At the r2SCAN meta-GGA level, the neutral point defect V_O in tetragonal K₅Ba₃Bi₄Hf₄O₂₄ (space group P4̄2m) (O-rich growth conditions) shows a formation energy E_f of 0.11 eV.

According to r2SCAN+rVV10, a neutral Sr vacancy in SrIr2As2 (space group P3221) (Sr-rich) has a formation energy E_f of 3.97 eV.